Si-doped polar orthorhombic (Pca2_1) HfO2 with Si on 6.25% of the cation sites and uncompensated vacancies on 1.56% of the O sites, fully relaxed, one Hf30Si2O63 special quasirandom structure (SQS), single-domain, x_1 along the long axis and x_3 along P, with P referenced to fluorite / r²SCAN (remark: not checked against measurements) / elastic constant C44 89 GPa / elastic constant C55 53 GPa / elastic constant C66 106 GPa
polar Pca2₁ ZrO2 with cation-site Gd and anion-site F fractions of 6.25% and 3.12% respectively, fully relaxed, one Zr30Gd2O62F2 special quasirandom structure (SQS), single-domain, x_1 along the long axis and x_3 along P, with P referenced to fluorite / PBEsol (remark: not checked against measurements) / elastic constant C44 77 GPa / elastic constant C55 78 GPa / elastic constant C66 111 GPa
polar orthorhombic (Pca21) ZrO2 with Gd on 12.5% of the cation sites and compensating vacancies on 3.12% of the O sites, fully relaxed, one Zr28Gd4O62 special quasirandom structure (SQS), single-domain, x_1 along the long axis and x_3 along P, with P referenced to fluorite / r²SCAN (remark: not checked against measurements; a more distorted form of the stress-free polar phase is lower) / elastic constant C44 69 GPa / elastic constant C55 63 GPa / elastic constant C66 94 GPa
Ce-substituted Pca2₁ Hf0.5Zr0.5O2, 12.5% of cation sites, Hf14Zr14Ce4O64 SQS (one configuration), (111) film, in-plane strain +2% biaxial, single domain, long axis labelled 1, polarization axis labelled 3 with its sense taken from the fluorite parent / r²SCAN (remark: not checked against measurements) / elastic constant C44 77 GPa / elastic constant C55 53 GPa / elastic constant C66 92 GPa
polar orthorhombic (Pca21) Hf0.5Zr0.5O2 with Ce on 6.25% of the cation sites, (111) film at +2% biaxial strain, one quasi-random Hf15Zr15Ce2O64 cell, single domain, axis 1 the long one and 3 along the polarization as counted from fluorite / r2SCAN+rVV10 (remark: not checked against measurements) / elastic constant C44 83 GPa / elastic constant C55 69 GPa / elastic constant C66 108 GPa
polar orthorhombic (Pca21) Hf0.5Zr0.5O2 with Se on 3.12% of the anion sites, fully relaxed, one Hf16Zr16O62Se2 special quasirandom structure (SQS), single-domain, x_1 along the long axis and x_3 along P, with P referenced to fluorite / LDA (remark: not checked against measurements) / elastic constant C44 58 GPa / elastic constant C55 93 GPa / elastic constant C66 130 GPa
polar orthorhombic (Pca21) ZrO2 with Mg on 3.12% of the cation sites and compensating vacancies on 1.56% of the O sites, Zr31MgO63 SQS (one configuration), (111) film, in-plane strain +2% biaxial, single domain, long axis labelled 1, polarization axis labelled 3 with its sense taken from the fluorite parent / r2SCAN+rVV10 (remark: not checked against measurements) / elastic constant C44 71 GPa / elastic constant C55 56 GPa / elastic constant C66 94 GPa
substoichiometric polar Pca2_1 HfO2 with uncompensated oxygen vacancies occupying 1.56% of the O sublattice, unstressed Hf32O63 supercell, single-domain, long axis labelled 1, positive 3 along the polarization relative to the fluorite parent phase / LDA (remark: not checked against measurements) / elastic constant C44 96 GPa / elastic constant C55 102 GPa / elastic constant C66 144 GPa
polar orthorhombic (Pca21) HfO2 with Sn on 6.25% of the cation sites and uncompensated vacancies on 3.12% of the O sites, stress-free, one quasi-random Hf30Sn2O62 cell, single domain, axis 1 the long one and 3 along the polarization as counted from fluorite / r²SCAN (remark: not checked against measurements) / elastic constant C44 87 GPa / elastic constant C55 83 GPa / elastic constant C66 112 GPa
polar orthorhombic (Pca21) ZrO2 with Ca on 3.12% of the cation sites and compensating vacancies on 1.56% of the O sites, Zr31CaO63 SQS (one configuration), (111) film, in-plane strain -3% biaxial, single domain, long axis labelled 1, polarization axis labelled 3 with its sense taken from the fluorite parent / LDA (remark: not checked against measurements) / elastic constant C44 81 GPa / elastic constant C55 83 GPa / elastic constant C66 116 GPa
polar orthorhombic (Pca21) ZrO2 with B on 6.25% of the cation sites and compensating vacancies on 1.56% of the O sites, fully relaxed, one Zr30B2O63 special quasirandom structure (SQS), single-domain, x_1 along the long axis and x_3 along P, with P referenced to fluorite / LDA (remark: not checked against measurements) / elastic constant C44 70 GPa / elastic constant C55 78 GPa / elastic constant C66 110 GPa
polar orthorhombic (Pca21) Hf0.5Zr0.5O2 with Gd on 6.25% of the cation sites and compensating vacancies on 1.56% of the O sites, (001) film at 0% biaxial strain, one quasi-random Hf15Zr15Gd2O63 cell, single domain, axis 1 the long one and 3 along the polarization as counted from fluorite / LDA (remark: not checked against measurements) / elastic constant C44 85 GPa / elastic constant C55 84 GPa / elastic constant C66 120 GPa
polar orthorhombic (Pca21) HfO2 with Er on 6.25% of the cation sites and compensating vacancies on 1.56% of the O sites, Hf30Er2O63 SQS (one configuration), (111) film, in-plane strain 0% biaxial, single domain, long axis labelled 1, polarization axis labelled 3 with its sense taken from the fluorite parent / PBEsol (remark: not checked against measurements) / elastic constant C44 85 GPa / elastic constant C55 81 GPa / elastic constant C66 118 GPa
Si-doped polar orthorhombic (Pca2_1) ZrO2 with Si on 6.25% of the cation sites and uncompensated vacancies on 3.12% of the O sites, fully relaxed, one Zr30Si2O62 special quasirandom structure (SQS), single-domain, x_1 along the long axis and x_3 along P, with P referenced to fluorite / HSE06 (remark: not checked against measurements) / elastic constant C44 78 GPa / elastic constant C55 46 GPa / elastic constant C66 89 GPa
Gd,Ti-codoped polar orthorhombic (Pca2_1) ZrO2 with Gd on 12.5% and Ti on 6.25% of the cation sites and compensating vacancies on 3.12% of the O sites, fully relaxed, one Zr26Gd4Ti2O62 special quasirandom structure (SQS), single-domain, x_1 along the long axis and x_3 along P, with P referenced to fluorite / PBEsol (remark: not checked against measurements; the polar phase is strongly distorted) / elastic constant C44 67 GPa / elastic constant C55 60 GPa / elastic constant C66 78 GPa
Al,Si-codoped polar orthorhombic (Pca2_1) HfO2 with Al on 12.5% and Si on 6.25% of the cation sites and compensating vacancies on 3.12% of the O sites, fully relaxed, one Hf26Al4Si2O62 special quasirandom structure (SQS), single-domain, x_1 along the long axis and x_3 along P, with P referenced to fluorite / r2SCAN+rVV10 (remark: not checked against measurements) / elastic constant C44 71 GPa / elastic constant C55 48 GPa / elastic constant C66 90 GPa
polar orthorhombic (Pca21) ZrO2 with Be on 3.12% of the cation sites and compensating vacancies on 1.56% of the O sites, Zr31BeO63 SQS (one configuration), (001) film, in-plane strain +2% biaxial, single domain, long axis labelled 1, polarization axis labelled 3 with its sense taken from the fluorite parent / r2SCAN+rVV10 (remark: not checked against measurements) / elastic constant C44 74 GPa / elastic constant C55 39 GPa / elastic constant C66 88 GPa
polar orthorhombic (Pca21) HfO2 with Sr on 6.25% of the cation sites and compensating vacancies on 3.12% of the O sites, stress-free, one quasi-random Hf30Sr2O62 cell, single domain, axis 1 the long one and 3 along the polarization as counted from fluorite / r²SCAN (remark: not checked against measurements) / elastic constant C44 90 GPa / elastic constant C55 76 GPa / elastic constant C66 107 GPa
polar orthorhombic (Pca21) HfO2 with Al on 3.12% of the cation sites, Gd on 3.12% of the cation sites and compensating vacancies on 1.56% of the O sites, stress-free, one quasi-random Hf30AlGdO63 cell, single domain, axis 1 the long one and 3 along the polarization as counted from fluorite / r²SCAN (remark: not checked against measurements) / elastic constant C44 87 GPa / elastic constant C55 75 GPa / elastic constant C66 118 GPa
Ge-substituted Pca2₁ ZrO2, 6.25% of cation sites, Zr30Ge2O64 SQS (one configuration), (001) film, in-plane strain -1% biaxial, single domain, long axis labelled 1, polarization axis labelled 3 with its sense taken from the fluorite parent / r2SCAN+rVV10 (remark: not checked against measurements) / elastic constant C44 83 GPa / elastic constant C55 75 GPa / elastic constant C66 117 GPa
Y,Sc-codoped polar orthorhombic (Pca2_1) Hf0.5Zr0.5O2 with Y on 6.25% and Sc on 6.25% of the cation sites and compensating vacancies on 3.12% of the O sites, fully relaxed, one Hf14Zr14Y2Sc2O62 special quasirandom structure (SQS), single-domain, x_1 along the long axis and x_3 along P, with P referenced to fluorite / r2SCAN+rVV10 (remark: not checked against measurements; the polar phase is strongly distorted) / elastic constant C44 62 GPa / elastic constant C55 46 GPa / elastic constant C66 81 GPa
polar orthorhombic (Pca21) ZrO2 with Bi on 12.5% of the cation sites and compensating vacancies on 3.12% of the O sites, fully relaxed, one Zr28Bi4O62 special quasirandom structure (SQS), single-domain, x_1 along the long axis and x_3 along P, with P referenced to fluorite / r2SCAN+rVV10 (remark: not checked against measurements) / elastic constant C44 75 GPa / elastic constant C55 45 GPa / elastic constant C66 94 GPa
polar orthorhombic (Pca21) Hf0.5Zr0.5O2 with In on 18.8% of the cation sites and compensating vacancies on 4.69% of the O sites, stress-free, one quasi-random Hf13Zr13In6O61 cell, single domain, axis 1 the long one and 3 along the polarization as counted from fluorite / r²SCAN (remark: not checked against measurements; the polar phase is strongly distorted; a more distorted form of the stress-free polar phase is lower) / elastic constant C44 63 GPa / elastic constant C55 55 GPa / elastic constant C66 79 GPa
polar orthorhombic (Pca21) ZrO2 with Gd on 6.25% of the cation sites and compensating vacancies on 1.56% of the O sites, (001) film at +1% biaxial strain, one quasi-random Zr30Gd2O63 cell, single domain, axis 1 the long one and 3 along the polarization as counted from fluorite / PBEsol (remark: not checked against measurements) / elastic constant C44 71 GPa / elastic constant C55 67 GPa / elastic constant C66 97 GPa